Computed values

Crystal & Symmetry & Case & Method & Remark & Result \\
\hline
4H-silicon carbide & P6_3mc & Sc_Si–H_i complex, 4H polytype, charge 0, Cs symmetry, local vibrational mode: the 2nd highest of 4, a bend or wag of H across its bond to C & RPBE at r2SCAN's lattice & - & harmonic wavenumber 996 cm-1 \\
aqueous-phase [Zn(C2H3N)(H2O)5]2+ & - & octahedral, singlet, ligand bound by 1 N; ligand, in any protonation state: acetonitrile & B3LYP-D4/C-PCM with no outer waters & - & highest harmonic frequency 3825 cm-1 \\
monoclinic InAl7N8 & Cm & Cr_Al, ordered compound, not a random alloy, Wyckoff site 4b, 4 × N at d_avg = 1.89 Å & r²SCAN & - & Bader charge on Cr for defect charge state q = +3 1.90 e; Bader charge on Cr for defect charge state q = +2 1.83 e; Bader charge on Cr for defect charge state q = +1 1.74 e; Bader charge on Cr for defect charge state q = 0 1.57 e; Bader charge on Cr for defect charge state q = -1 1.27 e \\
C6H6 adlayer on the Si/Ti-terminated C54-TiSi2(131) surface (a < b < c) & - & periodic surface cell of 1.84 square nanometres & RPBE//rev-vdW-DF2 & not checked against measurements & average adsorption energy per adsorbate at a coverage of 0.5 nm⁻² (negative if bound) -0.12 eV; average adsorption energy per adsorbate at a coverage of 1.1 nm⁻² (negative if bound) -0.08 eV; average adsorption energy per adsorbate at a coverage of 1.6 nm⁻² (negative if bound) 0.03 eV; average adsorption energy per adsorbate at a coverage of 2.2 nm⁻² (negative if bound) 0.08 eV; average adsorption energy per adsorbate at a coverage of 2.7 nm⁻² (negative if bound) 0.14 eV \\
wurtzite-type GaN with strontium substituted on 8.33% and tin on 8.33% of the cation sites & - & unstressed, disorder represented by a single Ga40Sr4Sn4N48 quasirandom cell & GGA-PBEsol & not checked against measurements & a-axis lattice parameter 3.273 Å; c-axis lattice constant 5.298 Å \\
free-standing θ-Al2O3(010) slab (C2/m) with 12 cation layers & - & orientation given in the axes of a 11.8 × 2.9 × 5.6 Å cell, both faces clean & r2SCAN+rVV10 & not checked against measurements & γ_surf (mean of both faces) 2.29 J m⁻²; energy relative to the bulk α (corundum, R-3c) phase 458.2 meV per cation; energy of the crystal that it was cut from relative to the bulk α (corundum, R-3c) phase 76.9 meV per cation; absolute value of the vacuum-level discontinuity across the film 0.14 eV \\
low-density a-InGaZnO4 model with ρ = 5.24 g·cm⁻³ & - & In atom (bonded to 6 O at 2.10 to 2.26 Å), undefected host, quenched structure no. 3 & HSE06 on r2SCAN geometries & such values missed their lab check, which had only other elements; a learned potential made the glass; the sign means little, as η is near 1 & C_Q (e²qQ/h) of ¹¹⁵In -158 MHz \\
gaseous GaH2(NH3) & - & name: amminedihydridogallium & r2SCAN-D4//ωB97X-D3(BJ) & not checked against measurements & vertical ionisation energy (VIE) 6.73 eV; AIE 5.71 eV; EA_ad (anion is a loosely bound fragment complex) 0.63 eV; anion VDE (anion is a weakly bound complex of fragments) 1.67 eV \\